First-principles data

Within HSE03, S substituting for N (site 2 of 6) in Hf6ZrCN6 (Cm) (1 in 18) is found to have an electronic DOS in a window of about ±0.4 eV centered on the Fermi energy of 0.253 states/eV per atom. Si2 Y3 (#127) was studied in HISS, where its electronic DOS in a window of about ±0.4 eV centered on the Fermi energy equals 0.605 states/eV per atom. Neutral Au on the Sn site (site 2 of 5) in Au3 Cu3 Pd1 Sn5 (#8) (cell size N_atoms = 36) was studied in HSE12s, where its electronic DOS in a window of about ±0.4 eV centered on the Fermi energy equals 0.335 states/eV per atom. Neutral Ir on the Al site in Al3 Ir1 Ta2 (#194) (cell size N_atoms = 36) was studied in DFT (r2SCAN), where its electronic DOS in a window of about ±0.4 eV centered on the Fermi energy equals 0.529 states/eV per atom. Al1 Hf2 N1 Zr1 (#36) was studied in DFT-PBEsol, where its electronic DOS in a window of about ±0.4 eV centered on the Fermi energy equals 0.539 states/eV per atom, its G_Hill equals 100.1 GPa, its Young's modulus (Voigt–Reuss–Hill average) equals 247.2 GPa, its highest Gamma-point phonon wavenumber of the calculated cell equals 544.6 cm-1, its ΔE_mix vs. Cmcm Hf3AlN and Cmcm Zr3AlN equals -0.888 meV per atom and its Poisson's ratio (Voigt–Reuss–Hill average) equals 0.235. WMo3P6As2 (Cm) was studied in r2SCAN+D3(BJ), where its electronic DOS in a window of about ±0.4 eV centered on the Fermi energy equals 0.173 states/eV per atom. Within r2SCAN+rVV10, a neutral Ga-site vacancy (7-fold site) in Ga7 Ni3 (#229) (cell size N_atoms = 40) is found to have an electronic DOS in a window of about ±0.4 eV centered on the Fermi energy of 0.294 states/eV per atom. Within DFT-PBEsol, Au substituting for Pd (next to 7 Al, 1 Hf and 6 Pd) in Al2 Hf1 Pd3 (#164) (on 1 of 18 sublattice sites) is found to have an electronic DOS in a window of about ±0.4 eV centered on the Fermi energy of 0.462 states/eV per atom. Within hybrid DFT (HSE06), Ga6 Mg1 Sc1 (#123) is found to have an electronic DOS in a window of about ±0.4 eV centered on the Fermi energy of 0.344 states/eV per atom. S6 Se2 Sn3 Ta1 (#6) was studied in r2SCAN+rVV10, where its electronic DOS in a window of about ±0.4 eV centered on the Fermi energy equals 0.173 states/eV per atom. Within DFT-PBEsol, Ni substituting for Pd (site 1 of 2) in Au12 In1 Pd3 (#123) (on 1 of 6 sublattice sites) is found to have an electronic DOS in a window of about ±0.4 eV centered on the Fermi energy of 0.406 states/eV per atom. Lu substituting for Nb in Nb3Ir (Pm-3n) (1 in 24) was studied in rev-vdW-DF2, where its electronic DOS in a window of about ±0.4 eV centered on the Fermi energy equals 0.736 states/eV per atom.